Simulation summary

CdAl2Te2Se2 (space group P1) by r2SCAN+rVV10 => average Bader volume per Cd atom 22.6 Å³, average Bader volume per Al atom 7.4 Å³, average Bader volume per Te atom 44.7 Å³, average Bader volume per Se atom 37.8 Å³